DFT results

We ran r2SCAN0 on Sc2InAlN4 (Cmmm) (-1% biaxial strain in the (100) plane) and found that its calculated energy gap is 3.02 eV. We ran MACE-MPA-0 (machine-learned potential) on Ni2PtCo (P4/mmm) and found that its heat of formation is -0.05 eV/atom. We ran GW (G0W0@r2SCAN) on ZrSiC2 (P3m1) and found that its calculated energy gap is 1.25 eV. When TiVB4 (P6/mmm) is calculated with HSEsol+SOC, the density of electronic states g(E) within roughly 0.2 eV on either side of the Fermi level is 0.243 states/eV per atom.